DFT results

| Compound | Space group | Case | Functional | Density of states within about 0.4 eV of the Fermi level [states/eV per atom] | Spin polarisation near the Fermi level [%] | Net spin moment of the cell [μB] | Largest spin moment on one atom [μB] |
|---|---|---|---|---|---|---|---|
| tetragonal Fe5GaP | #123 | substitutional cobalt impurity at the iron site (12-fold site), 1 out of 20 | PBEsol | 0.868 | -63.93 | 38.66 | 2.379 |